tetragonal CuHg2GaTe4 (I-42m, tetragonal), Sb atom occupying a Te lattice site (Sb_Te), substitution level 1/16 | DFT-PBEsol | substitution energy 0.7 eV